At the r²SCAN level, wurtzite-type Al0.67Sc0.33N containing Ge at 18.8% of cation sites and charge-balancing cation vacancies at 6.25% of cation sites (unstressed, disorder represented by a single Al20Sc16Ge9N48 quasirandom cell) (remark: the same calculation in r2SCAN+rVV10 missed its lab check) shows an ε∞,⊥ of 5.25 and an ε∞,∥ of 5.41. According to r2SCAN+rVV10, wurtzite-type AlN containing Hf at 6.25% of cation sites and charge-balancing cation vacancies at 2.08% of cation sites ((0001) film, εxx = εyy = -3%, single SQS cell (Al44Hf3N48)) (remark: this method missed its lab check) has an ε∞,⊥ of 4.36 and an ε∞,∥ of 4.61. According to r²SCAN, wurtzite GaN alloyed with Sc at 8.33% of the cation sites ((0001) film, εxx = εyy = -3%, single SQS cell (Ga44Sc4N48)) (remark: the same calculation in r2SCAN+rVV10 missed its lab check) has an ε∞,⊥ of 5.31 and an ε∞,∥ of 5.68. At the LDA level, wurtzite GaN with Sr on 12.5% of the cation sites and Sn on 12.5% of the cation sites (stress-free, one quasi-random Ga36Sr6Sn6N48 cell) (remark: the same calculation in r2SCAN+rVV10 missed its lab check; the gap is narrow, which makes responses unsure) shows an ε∞,⊥ of 6.70 and an ε∞,∥ of 6.93. At the GGA-PBEsol level, wurtzite Al0.75Sc0.25N with 8.33% of the anions replaced by As (unstressed, disorder represented by a single Al36Sc12N44As4 quasirandom cell) (remark: the same calculation in r2SCAN+rVV10 missed its lab check) shows an ε∞,⊥ of 6.03 and an ε∞,∥ of 6.63. According to r2SCAN+rVV10, wurtzite GaN alloyed with Lu at 8.33% of the cation sites (unstressed, disorder represented by a single Ga44Lu4N48 quasirandom cell) (remark: this method missed its lab check) has an ε∞,⊥ of 5.52 and an ε∞,∥ of 5.69. According to HSE06, Li and P co-doped wurtzite GaN (8.33% and 8.33% of cation sites, respectively) (unstressed, disorder represented by a single Ga40Li4P4N48 quasirandom cell) (remark: the same calculation in r2SCAN+rVV10 missed its lab check) has an ε∞,⊥ of 5.03 and an ε∞,∥ of 5.19. According to HSE06, w-AlN:Sc with Sc at 16.7% of cation sites, filling adjacent (0001) cation layers successively (fully relaxed Al40Sc8N48 supercell) (remark: the same calculation in r2SCAN+rVV10 missed its lab check) has an ε∞,⊥ of 4.49 and an ε∞,∥ of 4.58. According to r2SCAN+rVV10, wurtzite-structure GaN with an overall cation-site Sc fraction of 50% and the dopants placed only in every other basal plane (fully relaxed Ga24Sc24N48 supercell) (remark: this method missed its lab check) has an ε∞,⊥ of 6.14 and an ε∞,∥ of 5.92. At the r²SCAN level, Be and Ti co-doped wurtzite GaN (12.5% and 12.5% of cation sites, respectively) (unstressed, disorder represented by a single Ga36Be6Ti6N48 quasirandom cell) (remark: the same calculation in r2SCAN+rVV10 missed its lab check) shows an ε∞,⊥ of 5.79 and an ε∞,∥ of 6.06. According to r²SCAN, wurtzite ZnO alloyed with Cd at 25% of the cation sites ((0001) film, εxx = εyy = +2%, single SQS cell (Zn36Cd12O48)) (remark: the same calculation in r2SCAN+rVV10 missed its lab check) has an ε∞,⊥ of 4.97 and an ε∞,∥ of 4.89. According to r2SCAN+rVV10, Ca and Hf co-doped wurtzite GaN (8.33% and 8.33% of cation sites, respectively) ((0001) film, εxx = εyy = +2%, single SQS cell (Ga40Ca4Hf4N48)) (remark: this method missed its lab check) has an ε∞,⊥ of 5.78 and an ε∞,∥ of 5.86. According to HSE06, B and Lu co-doped wurtzite AlN (4.17% and 4.17% of cation sites, respectively) (unstressed, disorder represented by a single Al44B2Lu2N48 quasirandom cell) (remark: the same calculation in r2SCAN+rVV10 missed its lab check) has an ε∞,⊥ of 4.27 and an ε∞,∥ of 4.43. According to HSE06, wurtzite Al0.75Sc0.25N alloyed with Y at 16.7% of the cation sites (unstressed, disorder represented by a single Al28Sc12Y8N48 quasirandom cell) (remark: the same calculation in r2SCAN+rVV10 missed its lab check) has an ε∞,⊥ of 4.95 and an ε∞,∥ of 5.13. At the GGA-PBEsol level, Ca and Si co-doped wurtzite AlN (8.33% and 8.33% of cation sites, respectively) ((0001) film, εxx = εyy = +1%, single SQS cell (Al40Ca4Si4N48)) (remark: the same calculation in r2SCAN+rVV10 missed its lab check) shows an ε∞,⊥ of 4.76 and an ε∞,∥ of 4.95. At the GGA-PBEsol level, wurtzite GaN alloyed with Lu at 33.3% of the cation sites ((0001) film, εxx = εyy = +3%, single SQS cell (Ga32Lu16N48)) (remark: the same calculation in r2SCAN+rVV10 missed its lab check) shows an ε∞,⊥ of 6.52 and an ε∞,∥ of 6.73.